When Mn₃AgO₈ in C2/m, #12 is calculated with r²SCAN+U, the root-mean-square displacement of Ag along one axis at 0 K is 0.041 Å, the root-mean-square displacement of Mn along one axis at 0 K is 0.038 Å and the root-mean-square displacement of O along one axis at 0 K is 0.062 Å.
We ran DFT-r2SCAN on ZrCu₂Te₂S in C2/m, #12 (at 300 K) and found that its lattice contribution to the thermal conductivity along a within one grain of size 100 nm is 1.3 W m⁻¹ K⁻¹, its intragrain lattice thermal conductivity along b for a grain size of 100 nm is 2.8 W m⁻¹ K⁻¹ and its lattice thermal conductivity along the c axis within a single 100 nm grain is 0.89 W m⁻¹ K⁻¹.
We ran r²SCAN+U on Sr₂MnB₂O₆ in R3̄m, #166 (remark: has imaginary modes) and found that its largest imaginary phonon frequency is -27 cm⁻¹, its upper limit of the phonon spectrum is 1363 cm⁻¹ and its highest long-wavelength LO phonon frequency ωLO is 1361 cm⁻¹.
When Tl₂SiS₃ in P1̄, #2 is calculated with r²SCAN+rVV10, the NN Si–S separation is 2.08 Å and the NN Tl–S separation is 2.98 Å.